DFT results

CuPtF6 (space group R-3), Bi substituting for Pt, 1 in 4
functional: WC
density of states within about 0.4 eV of the Fermi level: 0.385 states/eV per atom
spin polarisation near the Fermi level: -48.40 %
net spin moment of the cell: 4.994 μB
largest spin moment on one atom: 0.735 μB

TaNbAgS4, neutral Nb vacancy in a sheet, 28-atom cell
functional: optB88-vdW
density of states within about 0.4 eV of the Fermi level: 0.472 states/eV per atom

Sc₃S₂ (space group R-3c, No. 167)
functional: DFT (PBEsol)
bulk modulus: 94 GPa

Sc6NiZn5 (space group Cmmm), (010) surface, 6.9 Å film
functional: DFT (r2SCAN)
density of states within about 0.2 eV of the Fermi level: 1.030 states/eV per atom